Calculated properties

BEuInS4 (P-42c) by r²SCAN+rVV10 => theoretical electronic band gap 0.47 eV
BLi6N3 (Pmmm) by r²SCAN => density 1.49 g cm⁻³, formation energy ΔEcp relative to the most competing phases 35 meV atom⁻¹, crystal binding energy relative to isolated atoms 3.72 eV/atom
K3Fe2Cl9 (potassium iron chloride) (Cm) by r²SCAN+U+rVV10 => density 2.64 g cm⁻³, formation energy ΔEcp relative to the most competing phases -4 meV atom⁻¹
ReNiAs2 (rhenium nickel arsenide) (P21/m), without spin polarization by r²SCAN => theoretical electronic band gap 0.00 eV
BaRhO3 (Pnma), no spin by GGA-PBE => theoretical electronic band gap 0.00 eV
MnTa2O6 (manganese tantalum oxide) (P42/mnm) by GGA-PBE => density 7.89 g cm⁻³, formation energy ΔEcp relative to the most competing phases -16 meV atom⁻¹, crystal binding energy relative to isolated atoms 6.86 eV/atom [experimental value: MnTa2O6 (tantalite, Pbcn): density = 8.1 g/cm³]
LiBF4 (Cmcm) by GGA-PBE => density 2.33 g cm⁻³, formation energy ΔEcp relative to the most competing phases 21 meV atom⁻¹, crystal binding energy relative to isolated atoms 5.04 eV/atom [experimental value: LiBF4 (P3121): density = 1.967 g/cm³]
F2OPa (P63/mmc) by r²SCAN => density 9.39 g cm⁻³, formation energy ΔEcp relative to the most competing phases 44 meV atom⁻¹, crystal binding energy relative to isolated atoms 6.72 eV/atom